Task: estimate the mTASK result for ordered SrTe<sub>1.5</sub>Se<sub>1.5</sub> (space group No. 8).
Answer: lowest photon energy hν with α ≥ 10 μm⁻¹ 2.240 eV, 589 nm reflectivity 32.80 %, optical constant n at 589 nm 3.652, k at 589 nm 0.312, optical constant n at 193 nm 1.776 and k at 193 nm 1.270

Q: What does evGW@r²SCAN give for Be<sub>4</sub>Si<sub>4</sub>SbNAs<sub>6</sub> (space group No. 1)?
A: The lowest photon energy hν with α ≥ 10 μm⁻¹ is 2.992 eV, the 589 nm reflectivity is 30.47 %, the optical constant n at 589 nm is 3.460, the k at 589 nm is 0.120, the optical constant n at 193 nm is 2.072 and the k at 193 nm is 2.878.